{"compound": "single Bi atom adsorbed on monolayer MoTe₂", "method": "r2SCAN+rVV10", "adatom–Te bond length (shortest) at the lowest-barrier diffusion transition state [Å]": 3.66, "perpendicular height at the transition state for the most favourable hop, referenced to the clean surface's highest atom [Å]": 3.19, "net atomic charge from Bader analysis at the saddle of the easiest hop [e]": 0.05, "magnitude of the adatom's Hirshfeld magnetic moment (spin only) at the easiest hop's transition state [Bohr magnetons]": 2.56}